We ran PET-OMat-S (machine-learned potential) on L12 TiNi3 and found that its polycrystalline shear modulus in the Voigt-Reuss-Hill approximation is 92.43 GPa, its Hill Young's modulus EH is 239.3 GPa, its elastic tensor component C11 is 277.6 GPa, its elastic tensor component C12 is 151.9 GPa, its elastic tensor component C44 is 119.7 GPa and its Poisson's ratio νH in the Hill approximation is 0.294.

We ran HSE06 on intermetallic AgZn2Al (space group I-4m2, no. 119) and found that its ΔHf is 0.03 eV/atom.

We ran HSE06 on ordered Sr0.75Ca0.25O (space group Pm-3m, no. 221) ([001] axis strained uniaxially by -0.5%) and found that its theoretical minimum direct band gap is 4.810 eV, its E(ε) − E(0) is 0.255 meV per atom and its σ (uniaxial, tension positive) is -0.836 GPa.

We ran PET-OMat-S (machine-learned potential) on tungsten vanadium tantalum carbide (WV2TaC4) (space group R3m, no. 160) and found that its elastic tensor component C44 is 190.5 GPa, its Poisson's ratio νH in the Hill approximation is 0.249, its longitudinal sound velocity vl (polycrystalline) is 7.002 km/s, its aggregate shear-wave velocity VS is 4.047 km/s and its Debye temperature from elastic constants is 621.0 K.

We ran HSE06 on intermetallic La2YGa (space group P4/mmm, no. 123) and found that its theoretical energy band gap is 0.00 eV.

We ran PBEsol on ScTaO4 (space group I-4m2) (-0.75% uniaxial strain along [001]) (remark: without LO-TO splitting) and found that its highest optical phonon frequency at Γ is 680 1/cm.

We ran PET-MAD-S 1.6 (machine-learned potential) on scandium aluminum silicide (ScAl2Si) (space group Cmcm, no. 63) and found that its ΔHf is -0.34 eV/atom.

We ran HSE06 on TlInSeCl6 (space group I-4, no. 82) ([001] axis strained uniaxially by -2.4%) and found that its theoretical minimum direct band gap is 3.131 eV.

We ran LDA on LaTaNbCu2 (space group I-4m2) (on the lattice of LaTaNbIr2) and found that its DOS near EF (about ±0.2 eV) is 1.358 states/eV per atom.

We ran SG4 on lutetium scandium indium sulfide (LuScIn4S8) (space group C2/m, no. 12) and found that its DOS near EF (about ±0.4 eV) is 0.375 states/eV per atom and its formation energy referenced to the Imma phases of ScIn2S4 and LuIn2S4 is 1.404 meV per atom.

When Bi2SeO6 (space group Ccce, no. 68) is calculated with r²SCAN, the minimum optical phonon frequency ω_min at the Γ point (imaginary modes negative) is 36.72 1/cm, the average high-frequency dielectric constant is 5.096 and the directionally averaged long-wavelength refractive index is 2.257.

When tin zirconium lead oxide (SnZrPb2O7) (space group C2, no. 5) is calculated with r²SCAN, the cell volume per atom is 13.8 Å^3/atom.

We ran HSE06 on beta1-Cu3Al (space group Fm-3m) (+0.75% uniaxial strain along [111]) and found that its DOS near EF (about ±0.2 eV) is 0.222 states/eV per atom, its ⟨vF⟩ is 14.32 10⁵ m/s, its E(ε) − E(0) is 0.318 meV per atom and its σ (uniaxial, tension positive) is 1.411 GPa.

When BaGa2SiN4 (space group I-42m) is calculated with r²SCAN, the minimum optical phonon frequency ω_min at the Γ point (imaginary modes negative) is 155.4 1/cm, the lattice thermal conductivity (κxx + κyy + κzz)/3 at 300 K is 7.571 W m⁻¹ K⁻¹, the lattice thermal conductivity perpendicular to the c axis at 300 K is 8.291 W m⁻¹ K⁻¹, the lattice thermal conductivity parallel to c (300 K) is 6.133 W m⁻¹ K⁻¹ and the mean κ_lat of the monoisotopic crystal at T = 300 K is 7.627 W m⁻¹ K⁻¹.

When vanadium rhodium silicide (V6RhSi) (space group Pm-3, no. 200) is calculated with PBEsol, the Poisson's ratio νH in the Hill approximation is 0.295, the longitudinal sound velocity vl (polycrystalline) is 7.173 km/s, the aggregate shear-wave velocity VS is 3.865 km/s and the Debye temperature from elastic constants is 548.2 K.

When francium silver gallium fluoride (Fr2AgGaF6) (space group Fm-3m, no. 225) (under biaxial strain of -0.75% in the (111) plane) is calculated with HSE06 (remark: without LO-TO splitting), the highest optical phonon frequency at Γ is 501 1/cm.

When barium copper silver oxide (Ba2CuAgO8) (space group P1, no. 1) is calculated with LDA+U (remark: doubtful: it relaxed to a cell whose proportions differ from the given one's by over 8%), the cell volume per atom is 14.1 Å^3/atom.

We ran AM05 on intermetallic TaW3Mo4 (space group Pmmm, no. 47) (remark: doubtful: it includes the strain energy of another functional's geometry) and found that its ΔHf is -0.06 eV/atom.

When KO2F2 (space group C2/m, no. 12) is calculated with PBEsol, the mean distance between the potassium site and the 6 closest atoms is 2.618 Å.

When zirconium vanadium nitride (ZrVN2) (space group Pmma, no. 51) is calculated with LDA, the net spin moment is 0.00 μB/atom.

When Ga2AlN3 (space group Imm2) (+1% biaxial strain in the (001) plane) is calculated with PBEsol, the E(ε) − E(0) is 1.723 meV per atom and the avg. in-plane stress (+ = tension) is 2.524 GPa.

When GaAl3PAs3 (space group Pm) is calculated with LDA, the theoretical minimum direct band gap is 1.296 eV.

When Mo2CGe (space group R3m, no. 160) (constrained to the V2CGe lattice) is calculated with PBEsol, the electrical resistivity at 300 K is 33.1 micro-ohm cm.

When RbAlGeBr6 (space group P312, no. 149) is calculated with PBEsol, the cell volume per atom is 34.4 Å^3/atom.